[DFT-PBE] Hf2ZrCN2 [Imm2], (010) surface, 4.5 Å film: DOS near E_F (about ±0.2 eV) = 0.383 states/eV per atom
[DFT-r2SCAN] Al₂Cu(001) surface [P2/m, no. 10], 6.6 Å film: DOS near E_F (about ±0.2 eV) = 0.478 states/eV per atom
[DFT-PBE] K, (001) film, about 8 Å thick, with Li for the outermost K (remark: doubtful): DOS near E_F (about ±0.2 eV) = 0.930 states/eV per atom
[DFT-PBE] CuInNa₂P₂, (001) film, about 7 Å thick, with Hg for the outermost Na: DOS near E_F (about ±0.2 eV) = 0.515 states/eV per atom
[DFT-PBE] ScN, (001) film, about 14 Å thick, with Ti for the outermost Sc: DOS near E_F (about ±0.2 eV) = 0.325 states/eV per atom, degree of spin polarisation around E_F = 2.60 %, max. atomic spin moment m_s = 0.024 Bohr magnetons
[revPBE] AuCuSn₂ [Pnnm, no. 58]: DOS near E_F (about ±0.2 eV) = 0.324 states/eV per atom
[DFT-PBEsol] HfZr2Ni3Al3 [Amm2], (010) surface, 11.8 Å film: DOS near E_F (about ±0.2 eV) = 0.640 states/eV per atom
[DFT-PBEsol] NaCl-type BiY: DOS near E_F (about ±0.2 eV) = 0.153 states/eV per atom, average v_F = 7.022 10⁵ m/s